DFT results

hybrid DFT (HSE06) predicts that Hf2IrAl3 (space group R-3m, rhombohedral) has a computed band gap of 0.0 eV.

mTASK gives Cs2Hg3Pb2S8 (space group P-1, triclinic) a computed band gap of 2.1 eV.

optB86b-vdW gives Ta2W2Cu (space group I4/mmm, tetragonal) a computed band gap of 0.0 eV.

DFT (r2SCAN) gives InGaZnO4 (space group R3m) (at 16 GPa) a computed band gap of 2.0 eV. Measurements on InGaZnO4 (R-3m) at ambient pressure find a band gap of 3.5 eV (single crystal).